Calculated properties

- monoclinic ZnPTe$_{3}$ (C2/m): PBE+D3(BJ) lattice constant a 6.740 Å, lattice constant b 11.68 Å, lattice constant c 7.298 Å, density 5.804 g/cm³, mean distance to the nearest neighbour 2.489 Å, β of the conventional cell 107.4 °
- trigonal Nb$_{4}$CP$_{3}$ (P3m1), S on the P site (site 3 of 6), dopant: S, 16.7%: r2SCAN meta-GGA lattice constant a 3.311 Å, lattice constant c 25.17 Å, mean distance from the doped site to its 6 nearest neighbours 2.617 Å, change in volume per atom 0.174 %
- orthorhombic NbTiSi$_{4}$ (F222): DFT (PBE) lattice constant a 4.818 Å, lattice constant b 8.331 Å, lattice constant c 8.638 Å, density 4.849 g/cm³, mean distance to the nearest neighbour 2.552 Å, shortest distance between two atoms 2.533 Å
- monoclinic Ga$_{5}$As$_{4}$Bi (Cm): DFT (PBEsol) lattice constant a 7.092 Å, lattice constant b 20.50 Å, lattice constant c 4.081 Å
- cubic NiCo$_{2}$Ge (Fm-3m): DFT (PBEsol) lattice constant a 5.605 Å, density 9.399 g/cm³, mean distance to the nearest neighbour 2.427 Å, shortest distance between two atoms 2.427 Å
- ZrSi2 (Fddd): DFT (PBE) lattice constant a 5.109 Å, lattice constant b 8.678 Å, lattice constant c 9.006 Å
- CaMgHf2P4 (P4/mmm): DFT (PBE) lattice constant a 5.386 Å, lattice constant c 5.348 Å
- CaS (F-43m), As substituting for S, 1 in 16: DFT (PBE) lattice constant a 6.334 Å, mean distance from the doped site to its 4 nearest neighbours 2.904 Å, change in volume per atom 1.264 %